When B on Ga's site next to a vacancy of As in zinc-blende GaAs (F-43m) (in its lowest form at each charge) is calculated with DFT (r2SCAN), the relaxation volume in charge state +1 with the Fermi level at the valence band maximum is -23.3 Å³, the defect relaxation volume in charge state +1 at EF = E_CBM is -5.6 Å³, the minimum dE_f/dε over defect orientations for biaxial tensile strain in the (001) plane, q = +1, EF at the VBM is 95 meV/%, the largest (most positive) strain derivative of the formation energy among defect orientations, (001) biaxial tension, charge state +1, Fermi level at the valence band maximum is 173 meV/%, the lowest slope of formation energy vs. tensile strain among defect orientations, uniaxial stress along [110], charge +1, Fermi level at the valence band maximum is 6 meV/% and the max ∂E_form/∂ε for [110] uniaxial stress, tension positive, maximum taken over orientations, charge state q = +1, εF = VBM is 164 meV/%.

When a stack of α-In2Se3 (fourfold side up), α-In2Se3 (fourfold side down) and α-In2Se3 (fourfold side down) (bottom to top) in AcBbA BcCaB CaAbC stacking (sites labeled bottom to top, uppercase for anions and lowercase for cations) is calculated with rev-vdW-DF2 (remark: not checked against measurements), the lattice constant a (taken from the isolated layer and kept fixed) is 4.057 angstrom.

We ran LAK on r2SCAN geometries on a Zn atom (bonded to 4 O; 3.76 Å from the defect) at an O vacancy holding one H (charge +1; as H on metal; the missing O was bonded to 3 In and 1 Zn; nearest metals In at 1.9 Å, Zn at 2.0 Å, In at 2.5 Å, In at 3.1 Å and Zn at 3.5 Å) in non-crystalline In–Ga–Zn oxide with [In]:[Ga]:[Zn] = 4:2:3 (remark: such values missed their lab check; a learned potential made the glass) and found that its zinc-67 quadrupolar coupling C_Q is 9.7 MHz.

When a surface Si atom (bonded to 4 Ni and Si, and to Al of the adsorbate; 0.1 Å above the adsorbate-free surface's top heavy atom) beside reacted AlH3(NMe3) (split into C3H11AlN (on Ni and Si) and H (on Si)) on clean NiSi(010) slab (Miller indices referred to the Pnma cell with b shortest) (adsorption density 0.89 nm⁻²) is calculated with PBEsol ΔSCF on r2SCAN+rVV10 geometries (remark: its lab check passed, but had no case like this; the thin slab distorts; the surface is metastable, as it has a lower form; other products may be lower), the Si 2p3/2 XPS peak position on a Fermi-referenced binding-energy scale calibrated with one measured line is 99.13 eV and the Si 2p3/2 relative binding energy (substrate line set to zero) is -0.63 eV.

When the reaction N-H* + Ru(PhEt)(Et-chd) → N-Ru(Et-chd)(PhEt·H)* (Ru(PhEt)(Et-chd) = (1-ethyl-1,4-cyclohexadiene)(ethylbenzene)ruthenium) at a full inhibitor layer of acetylacetone (enol) (bound by Hacac + NH2* → C5H7O2* + NH3; 3.4 per nm²), less one molecule per cell, on amorphous Si3N4 with 4.3 NH2 and 4.3 NH per nm² (1.16 nm² cell) is calculated with rev-vdW-DF2//r2SCAN+rVV10 (remark: not checked against measurements; a higher saddle may lie on the way; its edge-sharing tetrahedra may be unusually reactive; one patch of a glass that a learned potential made; the slab has a lower form), the apparent activation energy relative to the separated reactants is 2.11 eV, the ΔE‡ (from the adsorbed state) is 2.83 eV and the ΔE‡ shift of the TS level by the inhibitor (inhibited − uninhibited, best site on each) is 1.05 eV.

When RuCp2 adsorbed on Ru(0001) precovered with 7.5 NH per nm² (surface cell area 1.59 nm²) is calculated with optB88-vdW//rev-vdW-DF2 (remark: the same calculation in rev-vdW-DF2 missed its lab check on clean surfaces; it binds differently on the clean surface), the shift in adsorption energy vs. the clean surface (positive if weaker) is 0.10 eV.

We ran HSE06 on r2SCAN geometries on an O atom (bonded to 3 In and 1 Ga at 2.07 to 2.26 Å) in a-In-Ga-O (cation ratio In:Ga = 3:1) (quenched, defect-free, sample ID 2) (remark: such values missed their lab check; a learned potential made the glass) and found that its ¹⁷O quadrupole coupling constant (C_Q) is -2.37 MHz.

When the fluorine-on-oxygen substitutional defect in Ga2O3 (amorphous) is calculated with hybrid DFT (HSE06) (remark: a learned potential made the glass; not checked against measurements), the SD of the (+1/-1) CTL over sites is 0.21 eV.

When an isolated system of one neutral hydrogen atom and one neutral molybdenum atom (b = 0 trajectory on the lowest electronic state found, as a function of relative translational energy) is calculated with scalar-relativistic PBE0 (remark: not checked against measurements), the closest-approach distance at 1000 eV is 0.185 angstrom and the closest-approach distance at 3000 eV is 0.0986 angstrom.

When the reaction O-H* + Ru(PhEt)(Et-chd) → O-Ru(PhEt)(Et-chd·H)* (Ru(PhEt)(Et-chd) = (1-ethyl-1,4-cyclohexadiene)(ethylbenzene)ruthenium) at a full inhibitor layer of butylphosphonic acid (bound by BuPO3H2 + OH* → PC4H10O3* + H2O; 3.4 per nm²), less one molecule per cell, on a-SiO2 with a surface OH coverage of 4.1 per nm² (in-plane cell area 1.45 nm², pressure of the gas 10 Pa) is calculated with transition-state theory on optB88-vdW//r2SCAN+rVV10 (remark: not checked against measurements; a spectator ligand has slipped on or left its metal; an unconfirmed saddle; one patch of a glass that a learned potential made; the product can fall back, so it assumes a further step that takes 1 s; the slab has a lower form; with estimated vibrations), the log10 of the net rate per site in s⁻¹ at 150 °C, for this reaction in the absence of competing ones is -21.8, the log10 of the net rate per site in s⁻¹ at 250 °C, for this reaction in the absence of competing ones is -20.0 and the log10 of the net rate per site in s⁻¹ at 350 °C, for this reaction in the absence of competing ones is -19.5.

When a Zn atom (bonded to 3 O; to 5 O without the defect; 2.27 Å from the defect) at an O vacancy holding one H (charge +1; as H on metal; the missing O was bonded to 1 In and 2 Zn; nearest metals Zn at 1.8 Å, In at 2.2 Å, Zn at 2.3 Å, In at 2.8 Å and Ga at 3.1 Å) in non-crystalline InGaZnO4 formed by cooling at 270 kelvin per picosecond is calculated with LAK on r2SCAN geometries (remark: such values missed their lab check; a learned potential made the glass; includes a lasting rearrangement of the glass), the zinc-67 quadrupolar coupling C_Q is 49.0 MHz.

We ran one-shot HSE06 on r2SCAN+rVV10 orbitals and geometries on an m-ZrO2 (-111) slab in vacuum (P21/c, 2 cation layers) (bare surfaces) (remark: not checked against measurements) and found that its surface energy (mean of both faces) is 1.02 J m-2 and its energy difference E − Em (m: bulk monoclinic P21/c phase) is 704.0 meV per cation.

When CuO(cod) adsorbed on Cu(111) (cod: 1,5-cyclooctadiene) is calculated with rev-vdW-DF2, the Bader net charge Q_ads is -0.46 e, the change in work function due to adsorption of one adsorbate per 1.41 nm² is -1.04 eV and the highest harmonic wavenumber of the adsorbate is 3031 cm^-1.

We ran RPBE ΔSCF on r2SCAN+rVV10 geometries on a C atom (bonded to 3 H and C; C-C 1.50 Å) of intact adsorbed acetylacetone (enol) on pristine C54 TiSi2(001) (adsorption density 0.64 nm⁻²) (remark: its lab check passed, but had no case like this; the thin slab distorts; the surface is metastable, as it has a lower form; the hole is probably overscreened in this small cell; a charge-transfer final state, so the main line may lie higher) and found that its C 1s XPS peak position on a Fermi-referenced binding-energy scale calibrated with one measured line is 285.71 eV.

When the etch step (*Ge)(*Si)(*SiCl)GeCl + HCl(g) → (*Ge)(*SiCl)GeCl2 + *SiH (HCl breaking the Ge-Si back bond) on chlorine-passivated Si0.5Ge0.5(100)-2×1 surface with a single Cl bonded to every dimer atom (at the Ge that starts bonded to Cl at 2.16, Si at 2.41, Si at 2.47 and Ge at 2.44 Å, whose 2.41 Å bond breaks, 1.22 nm² cell) is calculated with HSE06-D3(BJ)//r2SCAN+rVV10 (remark: its k-points omit Γ, so the gap may be too wide; one random arrangement of the alloy; other bonds change too; the product probably lies well above its usual form), the theoretical HOMO–LUMO gap of the thin slab with the reaction products adsorbed, including surface states is 2.07 eV.

When an In atom (bonded to 5 O at 2.05 to 2.23 Å) in non-crystalline In–Ga–Zn oxide with [In]:[Ga]:[Zn] = 1:1:4 (quenched, defect-free, sample ID 3) is calculated with DFT (r2SCAN) (remark: such values missed their lab check, which had only other elements; a learned potential made the glass; the sign means little, as η is near 1), the QCC C_Q for In-115 is 244 MHz and the η (EFG) is 0.98.

When the anatase polymorph of TiO2 with 1 O-site vacancy and substitution of 2 Ti by Gd per 8 formula units (most favorable arrangement found, P1 symmetry, no external stress, a ≤ b in the ideal anatase frame) is calculated with r2SCAN+rVV10 (remark: not checked against measurements; the anatase cell is probably only metastable; the anatase cell is partly reconstructed; an anion lies between two sites, so this means little; includes local shifts around the defects), the average Ti polar off-centering along a is 0.083 angstrom, the mean polar displacement Δ_Ti along b is 0.072 angstrom, the site-averaged Ti polar displacement δc is 0.091 angstrom and the formal-charge ionic polarization is 26.2 μC cm⁻².

When the initial uptake of tricarbonyl(trimethylenemethane)ruthenium after the inhibitor aniline (100 Pa; a full layer wherever it stays) on disordered RuO2 layer on Ru(0001), with 3.8 OH per nm² (a model of ruthenium's native oxide) versus amorphous SiO2 with 4.1 OH per nm² (under 10 Pa of precursor) is calculated with transition-state theory on optB88-vdW//r2SCAN+rVV10 (no better than guessing on published processes) (remark: r2SCAN+rVV10 missed its lab check on sticking probabilities; first steps on ideal surfaces, not a film's selectivity; one patch of a glass that a learned potential made; the limits are for a further step that takes 1 s or no time; the reference surface relaxed to a lower form; the slab has a lower form; this approach missed its lab check on selectivity; uptake on oxidised Ru may be too low), the lower bound of log10 of the oxidized-Ru-to-SiO2 uptake-rate ratio at 250 °C is -28.5, the lower bound of log10 of the oxidized-Ru-to-SiO2 uptake-rate ratio at 350 °C is -23.8, the log10 of the oxidized-Ru/SiO2 uptake rate ratio, upper limit, at 250 °C is -26.2 and the log10 of the oxidized-Ru/SiO2 uptake rate ratio, upper limit, at 350 °C is -19.9.

When the gas-phase DI channel e⁻ + SbO2Br → 2e⁻ + SbOBr⁺ + O is calculated with B2GP-PLYP-D3(BJ)//ωB97X-D3(BJ) (remark: not checked against measurements), the thermochemical threshold at 0 K is 12.15 eV.

When the gas-phase release of a singly charged fluorine cation from ZrHF3⁺ to form ZrHF2 is calculated with ωB97M-V//ωB97X-D3(BJ) (remark: not checked against measurements), the energy change on dissociation at 0 K is 13.46 eV.

We ran r2SCAN-D4/SMD//B3LYP-D4 on Si-Cl bond cleavage in SiH2(SiH3)-Cl (cluster model of halogen-etched Si) by aqueous OH⁻ (explicit solvation by 3 extra waters, 1 molar etchant, direct channel, not via an adduct) (remark: this method missed its lab check; no saddle was found, so a constrained structure stands in for it; in ωB97M-V/SMD it lies below a neighboring minimum, so is no barrier from that side) and found that its free-energy barrier from the separated reactants for Si–O bond formation and Si–Cl bond cleavage with hydrogen transfer at 25 °C is 27.9 kJ/mol.

We ran PBE0-D3(BJ)//ωB97X-D3(BJ) on the gas-phase dissociative ionization e⁻ + GeMe3(OMe) → GeMe2(OMe)⁺ + CH3 + 2 e⁻ (remark: not checked against measurements) and found that its thermochemical threshold at 0 K is 9.63 eV.

We ran DFT (r2SCAN) on yttrium–scandium co-doped tetragonal HfO2 (P42/nmc), on 6.25% and 6.25% of cation sites respectively, with 3.12% of O sites vacant as compensation (zero external stress, random alloy modelled by one Hf28Y2Sc2O62 SQS) (remark: the same calculation in r2SCAN+rVV10 missed its lab check; the tetragonal cell is distorted, and is tetragonal only on average) and found that its ⟨ε^S⟩, static relative permittivity is 26.7, its smallest principal component of the clamped static dielectric tensor is 22.1, its middle principal static relative permittivity at fixed strain is 27.7 and its largest principal static dielectric constant at fixed strain is 30.2.

We ran r2SCAN+rVV10 on one Fe atom on free-standing monolayer 1T-HfSe2 with two Se vacancies, one in each face and as close as they can be (where it lands) (remark: this method missed its lab check) and found that its atom-to-midplane distance of the sheet is 1.25 angstrom.

We ran ωB97M-V//r2SCAN+rVV10 on the etch step *OH + *OH → *O + H2O(g) (H2O forming from OH and a neighbouring OH; once the site has reacted with 2 HCl) on clean tetragonal SrTiO3(001) with SrO as the outermost layer (1.21 nm² surface cell) (remark: not checked against measurements; the product is barely a minimum) and found that its ΔE_des of the gaseous product is 1.03 eV.

We ran DFT (r2SCAN) on a Ga atom (neighbours O at 1.86, 1.89, 2.00, 2.03, 2.08 and 2.24 Å; nearest metal Ga at 2.77 Å; 4.28 Å from the defect) at interstitial H (charge 0; as H on metal; nearest metals Ga at 2.0 Å, Ga at 2.7 Å, Ga at 2.8 Å, Ga at 3.0 Å and Ga at 3.1 Å) in a-In-Ga-O (cation ratio In:Ga = 1:2) (remark: a learned potential made the glass; this form is never the stable one in HSE06) and found that its s contribution to the local spin moment in the PAW sphere is 0.001 electrons, its p-electron spin moment of the atom within its PAW sphere is 0.001 electrons and its spin-up minus spin-down d occupation in the atom's PAW sphere is 0.000 electrons.

When tBuNH2 adsorbed on bare NiAl(110) (adsorbed without dissociation, 1.08/nm²) is calculated with r2SCAN+rVV10, the shortest bond length between an N atom of the adsorbate and an Al atom of the surface is 2.10 angstrom, the largest Δd(C-N) on adsorption is 0.033 angstrom and the largest change in carbon-carbon bond length on adsorption is -0.012 angstrom.

When one Zn atom on free-standing pristine monolayer 1H-WSe2 is calculated with rev-vdW-DF2 on r2SCAN+rVV10 geometries (remark: the same calculation in r2SCAN+rVV10 missed its lab check), the binding strength at the deepest site, measured from the isolated atom (positive if bound) is 0.14 eV and the saddle-point energy for passing through, measured from the free-atom limit is 4.28 eV.

We ran rev-vdW-DF2 on the reaction SiH2N(CH3)2* → SiHN(CH3)2* + H* on Si-terminated NiSi2(111) and found that its Si-H separation at the saddle point for the dissociating bond is 1.67 angstrom, its transition-state imaginary-mode wavenumber with immobile slab atoms, sign dropped is 249 cm^-1, its Q_ads^TS (Bader, net) is -0.21 e and its zero-point energy correction to the forward activation energy is -0.09 eV.

We ran PBEsol ΔSCF on r2SCAN geometries on the Sn_Hf–F_O center in monoclinic hafnia (No. 14) (charge -1, on the O site with 3 Hf at 2.04 to 2.14 Å, atom: Sn with 6 O at 2.12 to 2.66 Å and 1 F at 2.38 Å, part of the defect) (remark: such values missed their lab check, which had only other elements) and found that its Sn 3d core-level binding energy shift relative to substitutional Sn on the Hf site in charge state 0 is -1.74 eV.

We ran ωB97X-D3(BJ) on gaseous Ru(PhEt)(C4H6)⁻ (doublet, anion of: (butadiene)(ethylbenzene)ruthenium) (remark: the ion is at best metastable) and found that its ZPE is 6.631 eV.

We ran r2SCAN with HSE06 band edges on C_i in macedonite (PTO) (remark: a lower state may be missing) and found that its max. stable charge state q is 4 e and its q_min (lowest stable charge state) is -2 e.